r2SCAN+rVV10 run on As1 Te2 Y3 (Immm, #71) (remark: metallic, and in good metals electrons carry most of the heat) finished: B/G = 1.76, longitudinal sound velocity v_L = 4.55 km/s, v_t = 2.58 km/s, mean sound speed = 2.87 km/s, Debye temperature (Θ_D) = 283 K, κ_L,min = 0.59 W/(m K)
DFT-r2SCAN run on Al1 Ba2 Mg16 (R3m, #160) finished: incompressibility = 33 GPa
DFT-r2SCAN run on La2GaAl2Si (P-6m2) finished: N(E_F) = 0.41 per eV per atom
r2SCAN shifted to the HSE06 gap run on B5 Ca1 F3 O7 (Cmc21, #36) finished: index of refraction along a at a wavelength of 589 nm = 1.56, refractive index n_b at 589 nm = 1.50, index of refraction along c at a wavelength of 589 nm = 1.54
DFT-HSE06 run on Ag1 Cl8 Li2 Th1 (P-1, #2) finished: maximum absolute local magnetic moment on Ag (atomic-sphere integration) = 0.41 μ_B, maximum absolute local magnetic moment on Cl (atomic-sphere integration) = 0.13 μ_B
DFT-r2SCAN run on Sr2RhPaO6 (Fm-3m) finished: 2p-projected electron count per O site in the occupied bands = 4.9, occupied O 2p band centre relative to the VBM = -3.86 eV
DFT-r2SCAN run on Br1 C1 La2 N3 (Cmmm, #65) finished: average QTAIM charge of La = 1.97 e, average QTAIM charge of C = 1.76 e, average QTAIM charge of N = -1.65 e, average QTAIM charge of Br = -0.76 e
r2SCAN+U shifted to the HSE06 gap run on Nb2 Ni1 O6 (C2/m, #12) finished: n(0) = 2.35, high-frequency dielectric constant = 5.54, real refractive index (589 nm) = 2.46, long-wavelength Δn = 0.284, birefringence Δn at 589 nm = 0.332, ν_d = 16
r2SCAN+U run on F2 O1 V1 (P2, #3) finished: minimum vanadium–oxygen bond distance d_min = 1.61 Å, minimum vanadium–fluorine bond distance d_min = 1.93 Å
r2SCAN+U run on K2 Np3 O12 Sc1 (C2/m, #12) finished: ΔE_f = -2.82 eV/atom
DFT-r2SCAN run on Ag1 La4 O7 (C2/m, #12) finished: incompressibility = 118 GPa
r2SCAN shifted to the HSE06 gap + SOC run on Cs2 I5 O1 Pa1 (I4mm, #107) finished: optical absorption edge at 1 μm⁻¹ (direct transitions only) = 3.18 eV, computed blueshift of the absorption onset from the bandgap = 0.16 eV, optical absorption edge at 10 μm⁻¹ (direct transitions only) = 3.85 eV, α at 589 nm (direct transitions only) = 0.00 per μm, limiting efficiency of a 0.5-micrometre-thick solar cell based on the direct absorption spectrum = 2.9 %
DFT-r2SCAN run on Ag2 Ba1 Ga1 Zn1 (Imm2, #44) finished: V/N = 23.4 Å^3/atom
DFT-r2SCAN run on Ba2 Cu1 Pd1 Zn6 (Fm-3m, #225) finished: N_5d(E_F) of Ba in states/(eV·Ba atom) = 1.72, N_4d(E_F) of Pd in states/(eV·Pd atom) = 0.21, N_3d(E_F) of Cu in states/(eV·Cu atom) = 0.080, N_3d(E_F) of Zn in states/(eV·Zn atom) = 0.008
GW (G0W0 from r2SCAN) run on C1 N2 O4 Pr2 Si1 (P-1, #2) (remark: 4f levels left out) finished: computed E_g = 6.27 eV
r2SCAN + SOC run on Fe1 Hf1 (Pm-3m, #221) finished: Fe orbital magnetic moment (spin quantization axis along c) = 0.003 μ_B, orbital moment per Fe atom (M ∥ a) = 0.003 μ_B